DFT results

reaction Ti(N(CH3)2)3(Cp)* → Ti(N(CH3)2)2(Cp)* + N(CH3)2* on Si-terminated C54-TiSi2(111) precovered with 13.2 H per nm², 1.82 nm² cell by RPBE//rev-vdW-DF2 (remark: the surface itself rearranges; the layer rearranges into a lower form than its reference; counts from the reactant's rearranged layer; the top may be too high, as its layer is in a higher form than the reactant's; the search may have missed a lower arrangement of the layer; may include a further rebuilding of the surface; the reactant is unbound in this method, so this means little) => Ea from the adsorbed reactant 1.50 eV
3C-SiC (space group F-43m), interstitial hydrogen atom paired with antisite carbon on the silicon sublattice, 3C polytype, charge +1, C3v symmetry, local vibrational mode: the 3rd highest of 4, mostly of atoms other than the defect's H and C, in a phonon gap by PBEsol at r2SCAN's lattice (remark: its lab check passed, but had no case like this) => harmonic mode frequency ω (90-site supercell, Brillouin zone sampled at one point) 657 1/cm
wurtzite GaN co-doped with Ca (16.7% of cation sites) and Zr (16.7% of cation sites), (0001) film at +2% biaxial strain, one quasi-random Ga32Ca8Zr8N48 cell, single domain by r²SCAN (remark: not checked against measurements) => elastic stiffness constant C11 224 GPa, elastic stiffness constant C12 107 GPa, elastic stiffness constant C13 99 GPa, elastic stiffness constant C33 186 GPa, elastic stiffness constant C44 73 GPa
Hf0.5Zr0.5O2 in the tetragonal P42/nmc structure with Sc replacing 6.25% of the cations and H replacing 3.12% of the anions, stress-free, one quasi-random Hf15Zr15Sc2O62H2 cell by r2SCAN+rVV10 (remark: not checked against measurements) => Hill-averaged bulk modulus 179 GPa, shear modulus (Voigt–Reuss–Hill average) 66 GPa